{"formula": "amorphous HfF4", "case": "reaction HfH* + 3 F* → Hf vacancy + HfHF3(g) at a top Hf atom (originally bonded to 6 F), 1.39 nm² cell", "xc": "ωB97M-V//r2SCAN+rVV10", "remark": "not checked against measurements; one site of one small amorphous model", "etch product desorption energy [eV]": 2.87}
{"formula": "gaseous W(CH3O)(OH)Cl2", "xc": "ωB97X-D3(BJ)", "dipole moment μ [D]": 3.01}
{"formula": "RuH(PF2)2(PF3)* dissociation into RuH(PF2)(PF3)* and PF2* on Ru(0001)", "xc": "harmonic transition-state theory on r2SCAN+rVV10//rev-vdW-DF2", "remark": "the same calculation in rev-vdW-DF2 missed its lab check on barriers; an earlier saddle may be higher", "log10(k1/s⁻¹), forward step, T = 200 °C": 6.8, "log10(k1/s⁻¹), forward step, T = 300 °C": 7.8, "log10(k1/s⁻¹), forward step, T = 400 °C": 8.5, "base-10 logarithm of the per-site reverse rate constant in s⁻¹ at 300 °C and unit coverages": 9.4}
{"formula": "a-SiBCN containing 8 at.% H (Si28B24N54C8H10 cell)", "case": "reaction Si-C + HF → Si-F + H-C of one molecule with one Si-C bond, at one 1.82 Å bond picked for a low transition state, with the attacked Si bonded to 3 N and 1 C, and the leaving C to 1 B and 2 Si at angles of 106° and 133° to the bond, with the molecule beside it, before it reacts", "xc": "r2SCAN+rVV10", "remark": "the glass is a bond-switching model; other bonds change too", "leaving-group distance d(Si–C_lg) at the attacked Si [Å]": 1.84, "r(Si_attacked–F_molecule) [Å]": 3.17, "distance d(F–H) between the molecule's F and the H being transferred [Å]": 1.00, "d(C_leaving–H_transferred) [Å]": 1.69}
{"formula": "ordered Ge0.25Si0.75", "sg": "P-4m2, No. 115", "case": "Hf_Ge, chemically ordered alloy", "xc": "DFT-r2SCAN", "shortest Hf–Si bond length, q = 0 [Å]": 2.58, "Hf displacement from the ideal lattice site, charge state 0 [Å]": 0.10}
{"formula": "W(CO)4* dissociation into W(CO)3* and CO* on W(110)", "xc": "harmonic transition-state theory on r2SCAN+rVV10//rev-vdW-DF2", "remark": "the same calculation in rev-vdW-DF2 missed its lab check on barriers; the barrier may be far too high, as the path may not begin at the reactant's lowest pose", "log10(k1/s⁻¹), forward step, T = 200 °C": 5.9, "log10(k1/s⁻¹), forward step, T = 300 °C": 7.1, "log10(k1/s⁻¹), forward step, T = 400 °C": 7.9, "base-10 logarithm of the per-site reverse rate constant in s⁻¹ at 300 °C and unit coverages": 6.3}
{"formula": "Cu(dmap) adsorbed on Al-terminated θ-CuAl2(001)", "case": "dmap: 1-dimethylamino-2-propoxide", "xc": "rev-vdW-DF2", "minimum Cu(ads)-Cu(surf) bond distance [Å]": 2.33, "closest Cu(ads)–Al(surf) contact [Å]": 2.54, "closest O(ads)–Al(surf) contact [Å]": 1.88, "maximum C–C bond distance in the adsorbate [Å]": 1.53, "C–O bond length in the adsorbate [Å]": 1.45, "Cu–N bond length in the adsorbate [Å]": 2.04}
{"formula": "wurtzite GaN containing 16.7 at.% indium relative to total cations", "case": "(0001) epitaxial film, -3% biaxial strain, alloy modeled by one Ga40In8N48 SQS", "xc": "DFT (LDA)", "remark": "the same calculation in r2SCAN+rVV10 missed its lab check", "in-plane optical dielectric constant (perpendicular to c)": 5.81, "εzz^∞ (z ∥ c)": 6.28}
{"formula": "a-ZrSiO4", "case": "reaction Si-O + H2O → Si-OH + H-O of one molecule with one Si-O bond, at one 1.67 Å bond picked as typical, with the attacked Si bonded to 4 O, and the leaving O to 1 Si and 2 Zr at angles of 126° and 129° to the bond, before the molecule comes", "xc": "r2SCAN+rVV10", "remark": "a learned potential made the glass", "q_Bader(attacked Si) [e]": 3.23, "net atomic charge of the leaving O from Bader analysis [e]": -1.52}
{"formula": "reaction AlH3(N(CH3)3)* → AlH3* + N(CH3)3* on Al/Ni-terminated NiAl(110) precovered with 8.5 CO per nm²", "case": "A = 0.94 nm²", "xc": "optB88-vdW//rev-vdW-DF2", "remark": "the same calculation in rev-vdW-DF2 missed its lab check on clean surfaces' barriers; only an estimate, as no saddle converged", "activation energy from the adsorbed reactant [eV]": 1.31, "ETS − E(gas-phase reactant) [eV]": 0.39}
{"formula": "amorphous InGaZnO4 of low density (4.75 g/cm³)", "case": "O atom (bonded to 2 In and 1 Ga at 1.91 to 2.14 Å), defect-free, quenched sample 2", "xc": "DFT-r2SCAN", "remark": "such values missed their lab check; a learned potential made the glass", "nuclear quadrupole coupling constant C_Q of ¹⁷O [MHz]": 4.20, "asymmetry parameter η of the electric field gradient tensor": 0.62}
{"formula": "the gas-phase dissociation AlH(NH3) → AlH + NH3", "xc": "B2GP-PLYP-D3(BJ)//ωB97X-D3(BJ)", "remark": "not checked against measurements", "bond dissociation energy at 0 K [eV]": 0.50}
{"formula": "single interstitial In atom in a-Si2N2O", "case": "charge state +1, averaged over cells", "xc": "r2SCAN+rVV10 on r2SCAN geometries", "remark": "not checked against measurements; a learned potential made the glass; a lower path may be missing", "migration energy barrier to a distance of 10 Å, referenced to the lowest site [eV]": 4.45}
{"formula": "amorphous In-Ga-Zn oxide (In:Ga:Zn = 10:1:1)", "case": "In atom (bonded to 6 O; 3.82 Å from the defect) at an O vacancy holding two H (charge 0; as two H on metals; the missing O was bonded to 3 In and 1 Zn; nearest metals In at 2.1 Å, In at 2.2 Å, Zn at 2.3 Å, In at 3.1 Å and In at 3.2 Å)", "xc": "HSE06 on r2SCAN geometries", "remark": "such values missed their lab check, which had only other elements; a learned potential made the glass", "¹¹⁵In C_Q [MHz]": -234}
{"formula": "a-In–Ga–Zn–O with cation ratio In:Ga:Zn = 2:3:1", "case": "Ga atom (bonded to 4 O; 3.59 Å from the defect) at an O vacancy (charge 0; the missing O was bonded to 1 In and 2 Ga; nearest metals Ga at 1.5 Å, Ga at 1.5 Å, In at 2.3 Å, Ga at 2.7 Å and Ga at 3.5 Å)", "xc": "DFT-r2SCAN", "remark": "such values missed their lab check; a learned potential made the glass", "NQCC C_Q for Ga-71 [MHz]": 18.2, "asymmetry parameter η of the electric field gradient tensor": 0.56}
{"formula": "β-Si3N4", "sg": "P63/m, No. 176", "case": "Mn_Si, charge -1, spin 2, about Cs symmetry, nucleus: Si with 4 N at 1.69 to 1.74 Å, 3.04 Å from the atom with the most spin", "xc": "DFT-HSE06", "remark": "the isotropic part lacks core polarization", "eigenvalue of A(²⁹Si) closest to zero [MHz]": -4.75, "²⁹Si A-tensor principal component of second-largest magnitude [MHz]": -5.07, "largest-magnitude principal value of the ²⁹Si hyperfine tensor [MHz]": -6.91}
{"formula": "substitutional Si on the In site in freestanding InSe monolayer", "xc": "dielectric-dependent range-separated hybrid r2SCAN", "remark": "a shallow level, mostly set by the cell's size; depends on the cell's size; such values missed their lab check", "trap level Et − Ev (+/0) [eV]": 2.41, "trap depth Ec − Et (+/0) [eV]": 0.77, "vacuum-referenced (+1/0) charge transition level [eV]": -4.54}
{"formula": "α-cristobalite SiO2(101) surface with 4.9 single silanol groups per nm²", "case": "band of the Si-O stretch of OH bonded to Si (mixed with the bend of OH bonded to Si; motion of the slab's own bonds; 4 modes per cell) at the reacting site before the step O-H* + Ru(EtCp)(dmpd) → O-Ru(EtCp)* + Hdmpd (dmpd = 2,4-dimethylpentadienyl), simulation cell of 1.6 nm²", "xc": "DFT-PBEsol", "remark": "such values missed their lab check in r2SCAN+rVV10", "intensity-weighted band centre (harmonic) [1/cm]": 905}
{"formula": "H interstitial in amorphous In-Ga-Zn-O (In:Ga:Zn = 1:2:1)", "case": "independent structural model 1 with 171 atoms", "xc": "DFT-HSE06", "remark": "a learned potential made the glass; not checked against measurements; the RPA puts such levels lower in energy", "(+1/-1) transition level below the conduction band minimum (most stable site for each charge state, hydride only for charge -1) [eV]": -0.64, "trap depth below EC of the (+1/-1) level, with the energetically preferred site taken for each charge [eV]": -0.55}
{"formula": "Al7BN8", "sg": "Cm, No. 8", "case": "P_i, chemically ordered alloy", "xc": "DD-RSH-CAM", "remark": "a lower state may be missing; a charge may not be stable; this method missed its lab check", "trap level Et − Ev (+/0) [eV]": 3.61, "trap depth Ec − Et (+/0) [eV]": 2.31, "trap level Et − Ev (0/−) [eV]": 3.72, "trap depth Ec − Et (0/−) [eV]": 2.19}
{"formula": "pseudomorphic Al0.25Ga0.75N layer on a GaN(0001) substrate", "case": "Ga atom (bonded to 4 N at 1.89 to 2.33 Å and 1 H at 1.94 Å; bonded to the added H; 1.7 Å into the Al0.25Ga0.75N from the interface at the N face (000-1) of GaN) at interstitial H (charge +1; 0.2 Å into the GaN from the interface at the N face (000-1) of GaN) in a stack", "xc": "r2SCAN ΔSCF on HSE06 geometries", "remark": "atoms' shifts narrowly missed their lab check; one small model of the interface; the alloy is an ordered stand-in; includes this model's interface dipole", "Ga 2p core-level shift relative to the mean binding energy inside defect-free GaN [eV]": 1.13}
{"formula": "the gas-phase dissociative ionization e⁻ + C2F5CN → C2F5 + CN⁺ + 2 e⁻", "case": "parent molecule: pentafluoropropionitrile", "xc": "B2GP-PLYP-D3(BJ)//ωB97X-D3(BJ)", "remark": "this method's mean absolute error is over its lab check's limit", "thermochemical onset at 0 K [eV]": 18.84}
{"formula": "gaseous benzaldehyde", "case": "C atom (bonded to H and 2 C; C-C 1.38 to 1.40 Å; one of 2 alike), single molecule in vacuum", "xc": "PBEsol ΔSCF on r2SCAN+rVV10 geometries", "C 1s core ionization energy (vacuum-level reference, calibrated using one measured peak) [eV]": 290.72, "carbon 1s core-electron binding energy shift (ΔCEBE) from C bonded to 4 H in gaseous CH4 [eV]": -0.12}
{"formula": "amorphous indium zinc oxide with an atomic In:Zn ratio of 1:1", "case": "Zn atom (bonded to 5 O; 3.98 Å from the defect) at interstitial H (charge -1; as H on metal; nearest metals Zn at 1.8 Å, In at 1.9 Å, Zn at 2.0 Å, Zn at 3.0 Å and In at 3.1 Å)", "xc": "DFT-r2SCAN", "remark": "such values missed their lab check; a learned potential made the glass; it may ionize in a larger cell; usually not the lowest form at this charge; the sign means little, as η is near 1", "nuclear quadrupole coupling constant C_Q of ⁶⁷Zn [MHz]": -15.5, "asymmetry parameter η of the electric field gradient tensor": 0.97}